Calculated properties

polar orthorhombic (Pca21) ZrO2, (111) film at -1% biaxial strain
functional: DFT-r2SCAN
remark: not checked against measurements
mean static permittivity (at fixed strain): 25.0
static permittivity normal to the film (at fixed strain): 25.8
mean optical permittivity: 5.05
static permittivity along the long axis a (at fixed strain): 21.3
static permittivity along b (at fixed strain): 26.8
static permittivity along the polar axis c (at fixed strain): 26.8

t-phase Hf₀.₅Zr₀.₅O₂ (space group P42/nmc) with 12.5 cation% La and 6.25 cation% W, stress-free, one quasi-random Hf13Zr13La4W2O64 cell
functional: r2SCAN+rVV10
remark: this method missed its lab check; the tetragonal cell is distorted, and is tetragonal only on average
mean static permittivity (at fixed strain): 33.0
lowest principal static permittivity (at fixed strain): 22.1
middle principal static permittivity (at fixed strain): 33.9
highest principal static permittivity (at fixed strain): 43.0

TiO₂ in the rutile structure, (111) film clamped to the lattice of IrO2, space group C2/m, the ideal rutile cell's axes a ≤ b, single domain at 0 K and fixed strain
functional: r2SCAN+rVV10 with PBEsol's Born charges and ε∞
remark: this method missed its lab check; functionals disagree on whether it's polar; its symmetry isn't settled; undoped rutile TiO2 comes out much too soft
mean static permittivity: 248
static permittivity normal to the film: 241
static permittivity along a: 133
static permittivity along b: 133
static permittivity along c: 476

cation-codoped polar orthorhombic Hf₀.₅Zr₀.₅O₂ containing La (6.25% of cation sites) and P (6.25% of cation sites), stress-free, one quasi-random Hf14Zr14La2P2O64 cell
functional: r2SCAN+rVV10
remark: the polar phase is strongly distorted; a more distorted form of the stress-free polar phase is lower; linear only in small fields
mean static permittivity (at fixed strain): 38.5
static permittivity along the long axis a (at fixed strain): 22.2
static permittivity along b (at fixed strain): 33.2
static permittivity along the polar axis c (at fixed strain): 60.2

rutile TiO₂/GeO₂ (100) superlattice, 1 and 3 cation planes in turn, stress-free, space group P2/m, the ideal rutile cell's axes, single domain at 0 K and fixed strain
functional: DFT (LDA)
remark: the same calculation in r2SCAN+rVV10 missed its lab check; undoped rutile TiO2 comes out much too soft
mean static permittivity: 33.3
static permittivity normal to the layers: 18.9
static permittivity along a: 18.9
static permittivity along b: 20.8
static permittivity along c: 60.1

HfO₂ (Pca2₁) doped with Ti at 6.25% of the cation sublattice, stress-free, one quasi-random Hf30Ti2O64 cell
functional: r2SCAN+rVV10
mean static permittivity (at fixed strain): 23.0
static permittivity along the long axis a (at fixed strain): 20.3
static permittivity along b (at fixed strain): 25.2
static permittivity along the polar axis c (at fixed strain): 23.5

t-phase Hf₀.₅Zr₀.₅O₂ (space group P42/nmc) with 12.5 cation% Lu and 12.5 cation% Nb, stress-free, one quasi-random Hf12Zr12Lu4Nb4O64 cell
functional: DFT-PBEsol
remark: the same calculation in r2SCAN+rVV10 missed its lab check
mean static permittivity (at fixed strain): 40.5
lowest principal static permittivity (at fixed strain): 22.9
middle principal static permittivity (at fixed strain): 46.4
highest principal static permittivity (at fixed strain): 52.2

Sr-site-substituted SrTiO₃ in the perovskite structure (1 Ba per 4 f.u.), (001) film at -3% biaxial strain, space group Cmm2, pseudocubic axes a ≤ b, single domain at 0 K and fixed strain
functional: DFT (LDA)
remark: the same calculation in r2SCAN+rVV10 missed its lab check; for one orientation of the dopants; the cell is polar, so this may be a frozen ferroelectric's response; omits the quantum motion that keeps real SrTiO3 non-polar
mean static permittivity: 58.8
static permittivity normal to the film: 38.5
static permittivity along a: 63.9
static permittivity along b: 73.9
static permittivity along c: 38.5

Ga,F-codoped t-ZrO₂ (P42/nmc) with 12.5% Ga on the cation sublattice and 6.25% F on the anion sublattice, stress-free, one quasi-random Zr28Ga4O60F4 cell
functional: DFT (LDA)
remark: the same calculation in r2SCAN+rVV10 missed its lab check; the tetragonal cell is distorted, and is tetragonal only on average
mean static permittivity (at fixed strain): 33.6
lowest principal static permittivity (at fixed strain): 19.7
middle principal static permittivity (at fixed strain): 39.5
highest principal static permittivity (at fixed strain): 41.7

barium-doped tetragonal HfO₂ (space group P42/nmc) with Ba on 3.12% of its cation sites and compensating vacancies on 1.56% of its O sites, clamped to the polar phase's (001) plane at -1% biaxial strain, in its own lowest orientation, one quasi-random Hf31BaO63 cell
functional: r2SCAN+rVV10
remark: this method missed its lab check; the tetragonal cell is distorted, and is tetragonal only on average
mean static permittivity (at fixed strain): 31.7
static permittivity normal to the film (at fixed strain, with its fourfold axis in the film's plane): 31.2
lowest principal static permittivity (at fixed strain): 25.0
middle principal static permittivity (at fixed strain): 28.7
highest principal static permittivity (at fixed strain): 41.5

O-deficient, Mg-doped monoclinic ZrO₂ (P21/c), 3.12% of cation sites holding Mg and 1.56% of O sites empty for charge neutrality, clamped to the polar phase's (111) plane at +1% biaxial strain, in its own lowest orientation, one quasi-random Zr31MgO63 cell
functional: DFT-r2SCAN
remark: not checked against measurements; the monoclinic phase is strongly distorted
mean static permittivity (at fixed strain): 22.2
static permittivity normal to the film (at fixed strain, with its long axis at about 55° to the film's normal, its twofold axis at about 55° to the film's normal and the normal within its obtuse angle): 22.7
mean optical permittivity: 4.96
lowest principal static permittivity (at fixed strain): 20.9
middle principal static permittivity (at fixed strain): 22.2
highest principal static permittivity (at fixed strain): 23.6

perovskite CaZrO3, (001) film at +2% biaxial strain, space group P21/m, pseudocubic axes a ≤ b, single domain at 0 K and fixed strain
functional: DFT (LDA)
remark: not checked against measurements
mean static permittivity: 71.3
static permittivity normal to the film: 25.7
static permittivity along a: 41.0
static permittivity along b: 147
static permittivity along c: 25.6

polar orthorhombic (Pca21) Hf0.5Zr0.5O2 with Sn on 6.25% of the cation sites, (001) film at +2% biaxial strain, one quasi-random Hf15Zr15Sn2O64 cell
functional: DFT (LDA)
remark: not checked against measurements
mean static permittivity (at fixed strain): 24.8
static permittivity normal to the film (at fixed strain): 25.6
mean optical permittivity: 5.32
static permittivity along the long axis a (at fixed strain): 20.9
static permittivity along b (at fixed strain): 28.0
static permittivity along the polar axis c (at fixed strain): 25.6

polar Pca2₁ phase of Hf₀.₅Zr₀.₅O₂ with 3.12 cat.% Mg and compensating vacancies on 1.56% of O sites, (111) film at 0% biaxial strain, one quasi-random Zr16Hf15MgO63 cell
functional: DFT (LDA)
remark: not checked against measurements
mean static permittivity (at fixed strain): 22.9
static permittivity normal to the film (at fixed strain): 23.2
mean optical permittivity: 5.25
static permittivity along the long axis a (at fixed strain): 19.9
static permittivity along b (at fixed strain): 24.6
static permittivity along the polar axis c (at fixed strain): 24.0

polar orthorhombic (Pca21) Hf0.5Zr0.5O2 with Al on 12.5% of the cation sites and Ta on 12.5% of the cation sites, stress-free, one quasi-random Hf12Zr12Al4Ta4O64 cell
functional: DFT-r2SCAN
remark: the polar phase is strongly distorted
mean static permittivity (at fixed strain): 30.9
static permittivity along the long axis a (at fixed strain): 19.5
static permittivity along b (at fixed strain): 35.5
static permittivity along the polar axis c (at fixed strain): 37.7

cation-codoped polar orthorhombic ZrO₂ containing Lu (12.5% of cation sites) and Nb (12.5% of cation sites), stress-free, one quasi-random Zr24Lu4Nb4O64 cell
functional: r2SCAN+rVV10
mean static permittivity (at fixed strain): 26.4
static permittivity along the long axis a (at fixed strain): 22.5
static permittivity along b (at fixed strain): 28.6
static permittivity along the polar axis c (at fixed strain): 28.2

Hf₀.₅Zr₀.₅O₂ (Pca2₁) doped with Ge at 3.12% of the cation sublattice, stress-free, one quasi-random Zr16Hf15GeO64 cell
functional: DFT-HSE06
mean static permittivity (at fixed strain): 23.3
static permittivity along the long axis a (at fixed strain): 19.6
static permittivity along b (at fixed strain): 25.5
static permittivity along the polar axis c (at fixed strain): 24.7

gadolinium-doped tetragonal ZrO₂ (space group P42/nmc) with Gd on 6.25% of its cation sites and compensating vacancies on 1.56% of its O sites, clamped to the polar phase's (001) plane at -3% biaxial strain, in its own lowest orientation, one quasi-random Zr30Gd2O63 cell
functional: DFT-PBEsol
remark: the same calculation in r2SCAN+rVV10 missed its lab check
mean static permittivity (at fixed strain): 36.0
static permittivity normal to the film (at fixed strain, with its fourfold axis along the film's normal): 22.1
lowest principal static permittivity (at fixed strain): 22.1
middle principal static permittivity (at fixed strain): 42.2
highest principal static permittivity (at fixed strain): 43.8

perovskite superlattice with SrTiO₃ and SrZrO₃ layered parallel to the (110) plane, 1 and 1 cation planes in turn, stress-free, space group P21, pseudocubic axes a ≤ b, single domain at 0 K and fixed strain
functional: DFT-PBEsol
remark: the same calculation in r2SCAN+rVV10 missed its lab check; the cell is polar, so this may be a frozen ferroelectric's response; omits the quantum motion that keeps real SrTiO3 non-polar
mean static permittivity: 46.7
static permittivity normal to the layers: 64.3
static permittivity along a: 58.0
static permittivity along b: 54.7
static permittivity along c: 27.4

6.25 cat.% Al-doped tetragonal ZrO₂ (P42/nmc) with 1.56% compensating plus 1.56% uncompensated vacancies on the O sites, stress-free, one quasi-random Zr30Al2O62 cell
functional: DFT-r2SCAN
remark: the same calculation in r2SCAN+rVV10 missed its lab check
mean static permittivity (at fixed strain): 45.3
lowest principal static permittivity (at fixed strain): 19.4
middle principal static permittivity (at fixed strain): 49.2
highest principal static permittivity (at fixed strain): 67.3

monoclinic (P21/c) HfO2, clamped to the polar phase's (111) plane at +1% biaxial strain, in its own lowest orientation
functional: DFT (LDA)
remark: not checked against measurements
mean static permittivity (at fixed strain): 18.4
static permittivity normal to the film (at fixed strain, with its long axis at about 55° to the film's normal, its twofold axis at about 55° to the film's normal and the normal within its obtuse angle): 19.5
mean optical permittivity: 5.17
lowest principal static permittivity (at fixed strain): 15.8
middle principal static permittivity (at fixed strain): 19.1
highest principal static permittivity (at fixed strain): 20.3

P42/nmc HfO₂ containing 6.25 cation% Y, 3.12 cation% Si and compensating vacancies on 1.56% of O sites, stress-free, one quasi-random Hf29Y2SiO63 cell
functional: DFT-PBEsol
remark: the same calculation in r2SCAN+rVV10 missed its lab check
mean static permittivity (at fixed strain): 41.2
lowest principal static permittivity (at fixed strain): 22.8
middle principal static permittivity (at fixed strain): 43.7
highest principal static permittivity (at fixed strain): 57.2

monoclinic (P21/c) HfO2 with Sc on 18.8% of the cation sites and compensating vacancies on 4.69% of the O sites, stress-free, one quasi-random Hf26Sc6O61 cell
functional: DFT-HSE06
mean static permittivity (at fixed strain): 16.1
lowest principal static permittivity (at fixed strain): 14.1
middle principal static permittivity (at fixed strain): 16.6
highest principal static permittivity (at fixed strain): 17.8

P42/nmc Hf₀.₅Zr₀.₅O₂ containing 6.25 cation% La, 6.25 cation% Ga and compensating vacancies on 3.12% of O sites, stress-free, one quasi-random Hf14Zr14La2Ga2O62 cell
functional: r2SCAN+rVV10
remark: this method missed its lab check; the tetragonal cell is distorted, and is tetragonal only on average; the cell is held, and may deform if free
mean static permittivity (at fixed strain): 34.1
lowest principal static permittivity (at fixed strain): 25.5
middle principal static permittivity (at fixed strain): 32.1
highest principal static permittivity (at fixed strain): 44.7

O-deficient, Mn-doped monoclinic Hf₀.₅Zr₀.₅O₂ (P21/c), 9.38% of cation sites holding Mn and 4.69% of O sites empty for charge neutrality, stress-free, one quasi-random Zr15Hf14Mn3O61 cell
functional: DFT (LDA)
mean static permittivity (at fixed strain): 18.1
lowest principal static permittivity (at fixed strain): 16.0
middle principal static permittivity (at fixed strain): 18.8
highest principal static permittivity (at fixed strain): 19.5

Ce-doped t-Hf₀.₅Zr₀.₅O₂ (P42/nmc, 6.25% Ce on cation sites), clamped to the polar phase's (111) plane at +1% biaxial strain, in its own lowest orientation, one quasi-random Hf15Zr15Ce2O64 cell
functional: DFT (LDA)
remark: the same calculation in r2SCAN+rVV10 missed its lab check; functionals disagree widely
mean static permittivity (at fixed strain): 51.7
static permittivity normal to the film (at fixed strain, with its fourfold axis at about 55° to the film's normal): 37.9
lowest principal static permittivity (at fixed strain): 20.4
middle principal static permittivity (at fixed strain): 52.5
highest principal static permittivity (at fixed strain): 82.3

t-phase ZrO₂ (space group P42/nmc) with 3.12 cation% Y and 3.12 cation% Nb, stress-free, one quasi-random Zr30YNbO64 cell
functional: DFT (LDA)
remark: the same calculation in r2SCAN+rVV10 missed its lab check
mean static permittivity (at fixed strain): 39.6
lowest principal static permittivity (at fixed strain): 21.3
middle principal static permittivity (at fixed strain): 46.3
highest principal static permittivity (at fixed strain): 51.2

polar Pca2₁ phase of ZrO₂ with 6.25 cat.% Er and compensating vacancies on 1.56% of O sites, (001) film at +2% biaxial strain, one quasi-random Zr30Er2O63 cell
functional: DFT (LDA)
remark: not checked against measurements
mean static permittivity (at fixed strain): 26.6
static permittivity normal to the film (at fixed strain): 28.0
mean optical permittivity: 5.41
static permittivity along the long axis a (at fixed strain): 22.4
static permittivity along b (at fixed strain): 29.4
static permittivity along the polar axis c (at fixed strain): 28.0

anatase TiO2 with 1 Ca for Ti and 2 Ta for Ti in 16 formula units, lowest arrangement found, stress-free, space group P1, the ideal anatase cell's axes a ≤ b, single domain at 0 K and fixed strain
functional: DFT (LDA)
remark: the same calculation in r2SCAN+rVV10 missed its lab check; the cell is polar, so this may be a frozen ferroelectric's response
mean static permittivity: 54.3
static permittivity along a: 84.5
static permittivity along b: 53.2
static permittivity along c: 25.2

Zr-doped rutile TiO₂ (1 Zr replacing Ti in 8 formula units), (110) film at 0% biaxial strain, space group C2/m, the ideal rutile cell's axes a ≤ b, single domain at 0 K and fixed strain
functional: DFT (LDA)
remark: the same calculation in r2SCAN+rVV10 missed its lab check; for one orientation of the dopants; undoped rutile TiO2 comes out much too soft
mean static permittivity: 177
static permittivity normal to the film: 135
static permittivity along a: 155
static permittivity along b: 155
static permittivity along c: 222

t-Hf₀.₅Zr₀.₅O₂ (P42/nmc), clamped to the polar phase's (011) plane at 0% biaxial strain, in its own lowest orientation, one quasi-random Hf16Zr16O64 cell
functional: DFT-r2SCAN
remark: the same calculation in r2SCAN+rVV10 missed its lab check; functionals disagree widely
mean static permittivity (at fixed strain): 88.9
static permittivity normal to the film (at fixed strain, with its fourfold axis in the film's plane): 135.1
lowest principal static permittivity (at fixed strain): 17.3
middle principal static permittivity (at fixed strain): 114.3
highest principal static permittivity (at fixed strain): 135.1

monoclinic (P21/c) Hf0.5Zr0.5O2 with In on 3.12% of the cation sites and Ta on 3.12% of the cation sites, stress-free, one quasi-random Hf15Zr15InTaO64 cell
functional: DFT-HSE06
mean static permittivity (at fixed strain): 18.3
lowest principal static permittivity (at fixed strain): 15.4
middle principal static permittivity (at fixed strain): 18.9
highest principal static permittivity (at fixed strain): 20.7